- interstitial H in amorphous InGaZnO4 (cooled at 3 K/ps), mean over sites: HSE (remark: a learned potential made the glass; not checked against measurements; the RPA puts such levels lower in energy) transition level below conduction band (+1/-1, counting only the hydride at -1) -0.94 eV